First-principles data

Q: What does PBEsol on HSE06 geometries give for Ga on Si's site next to interstitial Cu in α-quartz SiO2 (space group P3221) (charge +1, spin 1/2, about C1 symmetry, nucleus: O with 2 Si at 1.63 to 1.66 Å and 1 Cu at 2.37 Å, 2.37 Å from the atom with the most spin)?
A: The isotropic hyperfine parameter a for ¹⁷O is -10.9 MHz, the axial component of the ¹⁷O hyperfine tensor, (A∥ − A_iso)/2 is -5.45 MHz, the nuclear quadrupole coupling constant of ¹⁷O is -4.56 MHz and the spin-up minus spin-down electron count in the atom's Voronoi cell is 0.030 electrons.

Q: What does hybrid DFT (HSE06) give for Ga on Hf's site next to W on Hf's site in HfZrO4 (space group Pc) (polar orthorhombic phase, Hf and Zr in alternate (001) planes, charge 0, spin 1/2, about C1 symmetry, nucleus: O with 1 W at 1.94 Å, 1 Hf at 2.22 Å and 1 Zr at 2.22 Å, 1.94 Å from the atom with the most spin)?
A: The isotropic hyperfine parameter a for ¹⁷O is 0.16 MHz, the axial component of the ¹⁷O hyperfine tensor, (A∥ − A_iso)/2 is -9.08 MHz, the nuclear quadrupole coupling constant of ¹⁷O is 3.82 MHz, the electric field gradient asymmetry parameter is 0.27, the spin-up minus spin-down electron count in the atom's Voronoi cell is 0.061 electrons and the p-orbital spin population in the atom's PAW sphere is 0.025 electrons.

Task: estimate the DD-PBE0 on HSE06 geometries result for an Ir_Al center in alpha-Al2O3 (charge -2, spin 1, about C3 symmetry, nucleus: O with 4 Al at 1.84 to 2.00 Å, 4.87 Å from the atom with the most spin, mean of 3 alike) (remark: this charge is never the stable one).
Answer: isotropic hyperfine parameter a for ¹⁷O -1.53 MHz, axial component of the ¹⁷O hyperfine tensor, (A∥ − A_iso)/2 -0.32 MHz, nuclear quadrupole coupling constant of ¹⁷O 3.10 MHz and spin-up minus spin-down electron count in the atom's Voronoi cell 0.003 electrons

Q: What does PBEsol on HSE06 geometries give for the Sn_Hf–Ta_Hf center in m-HfO2 (charge 0, spin 1/2, about C1 symmetry, nucleus: O with 3 Hf at 2.14 to 2.21 Å and 1 Sn at 2.21 Å, 2.21 Å from the atom with the most spin) (remark: this charge is never the stable one)?
A: The isotropic hyperfine parameter a for ¹⁷O is -68.7 MHz, the axial component of the ¹⁷O hyperfine tensor, (A∥ − A_iso)/2 is -9.69 MHz, the nuclear quadrupole coupling constant of ¹⁷O is -1.58 MHz and the spin-up minus spin-down electron count in the atom's Voronoi cell is 0.073 electrons.

Q: What does DD-PBE0 on HSE06 geometries give for Ga on Zr's site in monoclinic ZrO2 (space group P21/c) (charge 0, spin 1/2, about C1 symmetry, nucleus: O with 3 Zr at 2.03 to 2.18 Å, 2.93 Å from the atom with the most spin) (remark: a lower, rearranged state exists)?
A: The isotropic hyperfine parameter a for ¹⁷O is -3.87 MHz, the axial component of the ¹⁷O hyperfine tensor, (A∥ − A_iso)/2 is -4.77 MHz, the nuclear quadrupole coupling constant of ¹⁷O is -0.98 MHz and the spin-up minus spin-down electron count in the atom's Voronoi cell is 0.026 electrons.

Q: What does PBEsol on HSE06 geometries give for the Sc_Mg–Va_Mg center in MgO (space group Fm-3m) (charge 0, spin 1/2, about Cs symmetry, nucleus: O with 6 Mg at 2.08 to 2.14 Å, 2.93 Å from the atom with the most spin) (remark: HSE06, which gave the structure, may spread the hole too far)?
A: The isotropic hyperfine parameter a for ¹⁷O is -1.48 MHz, the axial component of the ¹⁷O hyperfine tensor, (A∥ − A_iso)/2 is -6.80 MHz, the nuclear quadrupole coupling constant of ¹⁷O is -0.79 MHz and the spin-up minus spin-down electron count in the atom's Voronoi cell is 0.042 electrons.

Task: estimate the hybrid DFT (HSE06) result for Ca on Y's site next to Ca on Y's site in cubic Y2O3 (space group Ia-3) (charge -1, spin 1/2, on the Y site with 6 O at a mean 2.28 Å and the Y site with 6 O at a mean 2.28 Å, about C1 symmetry, nucleus: O with 4 Y at 2.25 to 2.37 Å, 2.89 Å from the atom with the most spin) (remark: this charge is never the stable one).
Answer: isotropic hyperfine parameter a for ¹⁷O -10.4 MHz, axial component of the ¹⁷O hyperfine tensor, (A∥ − A_iso)/2 -9.64 MHz, nuclear quadrupole coupling constant of ¹⁷O 1.06 MHz, electric field gradient asymmetry parameter 0.72, spin-up minus spin-down electron count in the atom's Voronoi cell 0.054 electrons and atomic s spin population ρs (PAW sphere) 0.002 electrons

Task: estimate the r2SCAN on HSE06 geometries result for a Rh_Ti center in rutile TiO2 (charge +1, spin 1, about Cs symmetry, nucleus: O with 3 Ti at 1.93 to 1.97 Å, 4.02 Å from the atom with the most spin, mean of 4 alike) (remark: in a test radical the isotropic part was over 25% off the all-electron value).
Answer: isotropic hyperfine parameter a for ¹⁷O -0.99 MHz and axial component of the ¹⁷O hyperfine tensor, (A∥ − A_iso)/2 -0.93 MHz

Task: estimate the DD-PBE0 on HSE06 geometries result for Fe on Ge's site in rutile GeO2 (space group P42/mnm) (charge 0, spin 1, about D2h symmetry, nucleus: O with 1 Fe at 1.87 Å and 2 Ge at 1.87 to 1.91 Å, 1.87 Å from the atom with the most spin, mean of 4 alike).
Answer: isotropic hyperfine parameter a for ¹⁷O -1.04 MHz, axial component of the ¹⁷O hyperfine tensor, (A∥ − A_iso)/2 -5.92 MHz, nuclear quadrupole coupling constant of ¹⁷O 7.57 MHz and spin-up minus spin-down electron count in the atom's Voronoi cell 0.012 electrons

Task: estimate the PBEsol on HSE06 geometries result for the Be_Ga–Ti_Ga center in β-Ga2O3 (space group C2/m) (charge +1, spin 1/2, on the Ga site with 4 O at a mean 1.84 Å and the Ga site with 6 O at a mean 2.00 Å, about Cs symmetry, nucleus: O with 1 Be at 1.92 Å and 2 Ga at 2.10 Å, with the most spin).
Answer: isotropic hyperfine parameter a for ¹⁷O -26.6 MHz, axial component of the ¹⁷O hyperfine tensor, (A∥ − A_iso)/2 -95.2 MHz, nuclear quadrupole coupling constant of ¹⁷O -8.64 MHz and spin-up minus spin-down electron count in the atom's Voronoi cell 0.660 electrons

Task: estimate the DD-PBE0 on HSE06 geometries result for the F_O–Zn_Sn center in rutile SnO2 (charge 0, spin 1/2, about Cs symmetry, nucleus: O with 2 Sn at 2.14 to 2.16 Å and 1 Zn at 2.30 Å, with the most spin).
Answer: isotropic hyperfine parameter a for ¹⁷O -50.9 MHz, axial component of the ¹⁷O hyperfine tensor, (A∥ − A_iso)/2 -134 MHz, nuclear quadrupole coupling constant of ¹⁷O -14.0 MHz and spin-up minus spin-down electron count in the atom's Voronoi cell 0.920 electrons

Q: What does DD-PBE0 on HSE06 geometries give for the O_N–Si_B center in h-BN (at the measured lattice, charge -1, spin 1/2, about C1 symmetry, nucleus: O with 2 B at 1.39 to 1.40 Å, part of the defect, 2.37 Å from the atom with the most spin) (remark: this charge is never the stable one)?
A: The isotropic hyperfine parameter a for ¹⁷O is -80.6 MHz, the axial component of the ¹⁷O hyperfine tensor, (A∥ − A_iso)/2 is -9.51 MHz, the nuclear quadrupole coupling constant of ¹⁷O is -5.55 MHz and the spin-up minus spin-down electron count in the atom's Voronoi cell is 0.080 electrons.

Q: What does hybrid DFT (HSE06) give for La on Hf's site in HfSiO4 (space group I41/amd) (charge 0, spin 1/2, about C1 symmetry, nucleus: O with 1 Si at 1.64 Å and 2 Hf at 2.12 to 2.27 Å, 2.7 Å from the atom with the most spin) (remark: the defect's images may have set the spin's place)?
A: The isotropic hyperfine parameter a for ¹⁷O is -5.33 MHz, the axial component of the ¹⁷O hyperfine tensor, (A∥ − A_iso)/2 is -2.16 MHz, the nuclear quadrupole coupling constant of ¹⁷O is 3.34 MHz, the electric field gradient asymmetry parameter is 0.84, the spin-up minus spin-down electron count in the atom's Voronoi cell is 0.011 electrons and the atomic s spin population ρs (PAW sphere) is 0.001 electrons.